First-principles data

cubic Y2O3 (Ia-3), Al on Y's site next to Zr on Y's site, charge 0, spin 1/2, on the Y site with 6 O at a mean 2.28 Å and the Y site with 6 O at a mean 2.28 Å, about C1 symmetry, nucleus: Y with 6 O at 2.26 to 2.34 Å, 3.85 Å from the atom with the most spin by HSE (remark: hardly checked against measurements for such a metal; the orbital term is left out, and may be large; the isotropic part lacks core polarization) -> ⁸⁹Y isotropic hyperfine coupling constant -20.2 MHz, A_dip(⁸⁹Y) (A∥ = A_iso + 2A_dip) -0.98 MHz